DFT results

Task: estimate the DFT (r2SCAN) result for an O vacancy (charge +1; the missing O was bonded to 1 In, 1 Ga and 2 Zn; nearest metals Ga at 1.9 Å, Zn at 2.2 Å, Zn at 2.3 Å, In at 2.4 Å and Zn at 3.3 Å) in InGaZnO4 (amorphous) (remark: not checked against measurements; a learned potential made the glass; it may ionize in a larger cell; this form is never the stable one in HSE06).
Answer: rms width of the whole ESR spectrum from In, Ga and H hyperfine coupling 69.6 mT, rms EPR linewidth ΔB_rms (whole pattern, In, Ga and H hyperfine structure, top-contributing nucleus left out) 29.2 mT and spin participation ratio (as a fraction of a cell of about 170 atoms) 0.049